Simulation summary

We ran HSE06 on a regular Ge-Ge bond with added 2 H near the interface of nitrided GeO2 on Ge(001) (1.1 Å into the Ge from interface 2) (remark: one site in one model; one charge is only metastable; this method missed its lab check) and found that its thermodynamic charge-state transition energy (+1/0) from the top of the germanium valence band is -0.27 eV.